Computed values

BiInSe<sub>3</sub>, atomically thin sheet, under -0.8% of biaxial strain in its plane
functional: PBE
remark: doubtful
IP: 6.1 eV

ordered PtGe<sub>0.5</sub>Si<sub>0.5</sub> (100) surface in Pmma, 9.8 Å film
functional: r2SCAN+rVV10
remark: doubtful
work function φ: 4.9 eV

LiAg in R-3m
functional: r2SCAN
mean density of states in a window of roughly ±0.4 eV centred on E<sub>F</sub>: 0.271 states/eV per atom

hexagonal lanthanum(III) oxide
functional: TPSS
heat of formation: -3.5 eV/atom
experimental value: formation enthalpy -1800 kJ/mol (298 K)

B2 nickel monoaluminide (110) surface, 16.4 Å film
functional: r2SCAN
mean density of states in a window of roughly ±0.2 eV centred on E<sub>F</sub>: 0.482 states/eV per atom

CrCo<sub>2</sub>Al in Fm-3m
functional: PBEsol
net spin moment: 0.8 μB per atom
experimental value: saturation moment per atom 0.388 μB

HfZr<sub>3</sub>CN<sub>3</sub> in P3m1, fluorine-for-carbon substitution (F<sub>C</sub>), 1 in 4
functional: PET-MAD-S 1.6 (machine-learned potential)
ΔE<sub>sub</sub>: -3.0 eV

Cu<sub>3</sub>Sn (100) surface in Pmmn, 4.3 Å film
functional: PBEsol
work function φ: 4.5 eV

ordered Cd<sub>0.5</sub>Zn<sub>0.5</sub>Te in P3m1, bismuth-for-cadmium substitution (Bi<sub>Cd</sub>), 1 in 9
functional: HSE06
maximum spin magnetic moment on a single atom: 0.037 μB

Si<sub>5</sub>C<sub>3</sub>Ge<sub>2</sub> in Cm, gallium-for-silicon substitution (Ga<sub>Si</sub>) (site 5 of 5), 20% Ga
functional: GFN1-xTB (tight binding)
mean density of states in a window of roughly ±0.4 eV centred on E<sub>F</sub>: 0.093 states/eV per atom

ordered Sn<sub>0.5</sub>Ge<sub>0.5</sub>O<sub>2</sub>, film with its surfaces parallel to the (001) planes, about 8 Å thick ({101} on the underlying tetragonal axes), with Se for the outermost O
functional: HSE06
theoretical minimum direct band gap: 1.044 eV

ordered B<sub>3</sub>Al<sub>0.5</sub>In<sub>0.5</sub>P<sub>2</sub>As<sub>2</sub> in P1
functional: PET-MAD-S 1.6 (machine-learned potential)
compression modulus: 117 GPa

CuGaSSe in Cc
functional: r2SCAN
theoretical band gap: 0.7 eV
experimental value: CuGaSSe (I-42d): optical gap 1.92 eV (temperature not clearly stated, probably 77 K, absorption)

V<sub>2</sub>CoNiSi<sub>2</sub> in R3m, neutral vanadium-on-silicon antisite (next to 1 Co and 3 Ni), 24-atom cell, from the pure elements
functional: LAK
remark: doubtful: it includes the strain energy of another functional's geometry
formation energy: 2.3 eV

MnTiI<sub>6</sub> in R3
functional: rev-vdW-DF2
heat of formation: -0.9 eV/atom

diamond-cubic germanium (001) surface in Fd-3m, 10.0 Å film, hydrogen-capped
functional: PBEsol
IP: 4.7 eV